We ran DFT (r2SCAN) on the (023) surface of tantalum carbide Ta₁₀C₉ [C2/m, No. 12] and found that its workfunction is 3.76 eV.
When the (001) surface of Hf-Os-Au compound Hf₃Os₂Au₂ [I4/mmm, No. 139] is calculated with DFT (r2SCAN), the workfunction is 4.91 eV.